Ge2S4Se4SiSn in Pm, neutral S vacancy (next to 2 Ge and 1 Sn), 24-atom cell, from the pure elements | PET-OMAD-S (machine-learned potential) (remark: doubtful: it includes the strain energy of another functional's geometry) | energy of formation: 1.02 eV
(0001) β-trisilicon tetranitride surface, 4.4 Å film | PBE | conduction band minimum below the vacuum level: 4.56 eV; vs expt.: Si3N4 (amorphous): electron affinity 2.1 eV
Mg2ZnO3 in C2/m, neutral Zn-on-Mg antisite, under -1% of biaxial strain in the (11-20) plane ({110} on the underlying cubic axes), 24-atom cell, from the pure elements | PBE+D3(BJ) (remark: doubtful: it includes the strain energy of another functional's geometry) | energy of formation: 3.03 eV
CoMnTiV in P4mm | PBEsol | unit-cell parameter a: 2.892 Å | c lattice constant: 5.744 Å | density ρ: 7.351 g/cc | mean NN distance: 2.476 Å | mean Co–neighbor distance (14 nearest neighbors): 2.673 Å
(11-20) CInTi2 surface in P63/mmc, 6.2 Å film | PBEsol | D(E) averaged from about 0.2 eV below to about 0.2 eV above E_F: 0.860 states/eV per atom
Se4SnTi in P2/m | PBE+D3(BJ) | average volume per atom: 23.3 Å³/atom
(11-20) Ga3P2Sb surface in P3m1, 6.0 Å film | LDA | surface energy: 0.78 J/m^2
(010) NbPt2 surface in Immm, 6.0 Å film | PBEsol (remark: doubtful: it includes the strain energy of another functional's geometry) | surface energy: 3.23 J/m^2
Nb2AsP in Imm2, (010) surface, 6.8 Å film | LDA | D(E) averaged from about 0.2 eV below to about 0.2 eV above E_F: 0.644 states/eV per atom
PtPd2Ni3Si3 in Amm2, neutral Ni vacancy (site 1 of 2), 36-atom cell | PBEsol | average outward displacement of the defect's nearest neighbors: -0.025 Å | maximum change in position of a host atom: 0.075 Å
Ag2GeSiTi2 in Pmn21, neutral Ti vacancy (7-fold site), 24-atom cell | r2SCAN | D(E) averaged from about 0.4 eV below to about 0.4 eV above E_F: 0.629 states/eV per atom
(11-20) wurtzite cadmium monosulfide surface in P63mc, 4.2 Å film | HSE06@PBE | theoretical smallest valence-to-conduction band gap at the same k-point: 3.230 eV; vs expt.: bulk CdS (wurtzite, P63mc): band gap 2.42 eV (at Γ)
(100) BaHfO6SrTi surface in I-4, 11.4 Å film | PBEsol | conduction band minimum below the vacuum level: 3.26 eV
LiNbO3-type zinc metatitanate, Al replacing Zn, 25% Al | LDA | theoretical widest gap in the density of states around E_F: 2.882 eV | theoretical energy gap between occupied and unoccupied states: 0.000 eV; vs expt.: undoped ZnTiO3 (R-3): band gap 3.1 eV
ordered Sn0.25Si0.75 in Cm | GFN1-xTB (tight binding) | polycrystalline shear modulus in the Voigt-Reuss-Hill approximation: 32.72 GPa | Young's modulus E in the Hill approximation: 85.55 GPa | polycrystalline Poisson's ratio ν (Hill average): 0.307 | v_L (polycrystal): 5.803 km/s | transverse sound velocity v_t of the polycrystalline aggregate: 3.059 km/s | Debye temperature (elastic): 352.5 K
Al2GeSiO7 in Cm, (010) surface, 3.9 Å film | r2SCAN (remark: doubtful: the cell's symmetry or starting geometry may have kept it from a lower structure) | surface energy: 2.38 J/m^2